DFT results

With GGA-PBEsol, we obtain for scheelite-type calcium molybdate (space group I41/a, No. 88) a lowest q = 0 optical phonon frequency ν_opt (minus sign if imaginary) of 104.7 cm⁻¹, a relative permittivity ε_r (electronic contribution, averaged over directions) of 4.079, a zero-frequency electronic refractive index (directional average) of 2.020 and a birefringence Δn (n_e − n_o) of 0.012. Experiment gives it a refractive index of 1.97 (powellite, at 589 nm, anisotropic crystal) and a size of the birefringence of 0.011 (powellite, at 589 nm).
With r2SCAN meta-GGA, we obtain for BeAg2GeS4 (space group I-42m) a lowest q = 0 optical phonon frequency ν_opt (minus sign if imaginary) of 48.83 cm⁻¹.
Calculations on FeSi2 (space group P4/mmm) (-1.6% biaxial strain in the (001) plane) with PET-OMat-S (machine-learned potential) yield a lowest q = 0 optical phonon frequency ν_opt (minus sign if imaginary) of 218.5 cm⁻¹.
Calculations on Hf2ZrRh (space group P4/mmm) (+1.6% uniaxial strain along [110]) with GGA-PBEsol yield a lowest q = 0 optical phonon frequency ν_opt (minus sign if imaginary) of 78.99 cm⁻¹.